Calculated properties

Calculations on the reaction O-H* + Ta(NtBu)(NMe2)3 → O-Ta(NtBu)(NMe2)2* + HNMe2 (Ta(NtBu)(NMe2)3 = (tert-butylimido)tris(dimethylamido)tantalum) at a full inhibitor layer of (dimethylamino)trimethylsilane (bound by SiMe3(NMe2) + H* → SiC3H9* + C2H7N; 2.8 per nm²), less one molecule per cell, on a-SiO2 slab with 4.1 surface OH per nm² (1.45 nm² cell) with HSE06-D3(BJ)//r2SCAN+rVV10 (remark: not checked against measurements; includes a rearrangement of the surface; one patch of a glass that a learned potential made; the slab has a lower form) yield a change in transition-state energy due to the inhibitor (inhibited − uninhibited, most favorable site on each) of 0.63 eV.

With r2SCAN+rVV10, we obtain for the reaction MoF6 → MoF5* + F* at a full inhibitor layer of ethanol (bound by EtOH + OH* → C2H5O* + H2O; 5.4 per nm²), less one molecule per cell, on a-Al2O3 slab with 7.2 surface OH per nm² (1.11 nm² cell) (remark: not checked against measurements; one patch of a glass that a learned potential made; the inhibitors move aside, over an unknown barrier; the slab has a lower form) a change in transition-state energy due to the inhibitor (inhibited − uninhibited, most favorable site on each) of 1.40 eV.